{"formula": "SrLa2YS4", "sg": "P2/m", "xc": "r2SCAN meta-GGA", "ρλ along the worst axis [×10⁻¹⁶ Ω m²]": 19.3}
{"formula": "Li2AgBi3Se6", "sg": "No. 12", "xc": "r2SCAN meta-GGA", "electron effective mass m* [m₀]": 0.21}
{"formula": "Sr4Ni3C5", "sg": "No. 12", "xc": "r2SCAN meta-GGA", "Sr 4d partial density of states at the Fermi level per eV per Sr atom": 0.22, "Ni 3d partial density of states at the Fermi level per eV per Ni atom": 0.24, "C 2p partial density of states at the Fermi level per eV per C atom": 0.11}
{"formula": "YFe3Ge2", "sg": "P63/mmc", "xc": "r2SCAN meta-GGA", "mean Bader basin volume V_Bader of Y [Å^3]": 16.1, "mean Bader basin volume V_Bader of Fe [Å^3]": 13.0, "mean Bader basin volume V_Bader of Ge [Å^3]": 20.4}
{"formula": "Sc4RuIn3", "sg": "No. 123", "xc": "r2SCAN meta-GGA", "Sc 3d orbital occupancy per atom": 1.9, "occupied Sc 3d band center relative to the Fermi level [eV]": -1.80, "Ru 4d orbital occupancy per atom": 7.4, "occupied Ru 4d band center relative to the Fermi level [eV]": -2.33, "In 5s orbital occupancy per atom": 1.2, "occupied In 5s band center relative to the Fermi level [eV]": -6.03}
{"formula": "CaInP", "sg": "P4/nmm", "xc": "r²SCAN+rVV10", "electric field gradient V_zz at Ca [×10²¹ V/m²]": 3.74, "EFG asymmetry (Ca)": 0.00, "abs(C_Q) for Ca [MHz]": 3.69, "position of the highest-frequency peak in the calcium NQR spectrum [MHz]": 0.791, "electric field gradient V_zz at In [×10²¹ V/m²]": -23.0, "EFG asymmetry (In)": 0.00}
{"formula": "Pd6InSn", "sg": "No. 123", "xc": "r2SCAN meta-GGA", "real part of the relative permittivity at 633 nm": -13, "Im(ε) at 633 nm": 33}
{"formula": "K3LaCe2Se6", "sg": "No. 12", "xc": "r²SCAN+rVV10", "electron effective mass m* [m₀]": 18.00}
{"formula": "NbZn13", "sg": "C2/m", "xc": "r2SCAN meta-GGA", "L* value": 82, "colour parameter a*": 2, "colour coordinate b*": -1, "C*": 2}
{"formula": "LaAg5", "sg": "P6/mmm", "xc": "r2SCAN meta-GGA", "mean Bader basin volume V_Bader of La [Å^3]": 24.4, "mean Bader basin volume V_Bader of Ag [Å^3]": 20.6}
{"formula": "Cs2TlIrI6", "sg": "No. 225", "xc": "r²SCAN+rVV10", "n-type DOS effective mass [m₀]": 3.5, "300 K effective density of conduction-band states N_C [per cm³]": 1.6e+20, "energy separation to the next conduction band [eV]": 0.00, "effective hole mass [m₀]": 2.7, "density of states effective mass of holes [m₀]": 11, "effective valence band density of states (300 K) [per cm³]": 8.7e+20}
{"formula": "trinickel boride (Ni3B)", "sg": "No. 82", "xc": "r2SCAN meta-GGA", "L* value": 81, "colour parameter a*": 2, "colour coordinate b*": 8, "C*": 8}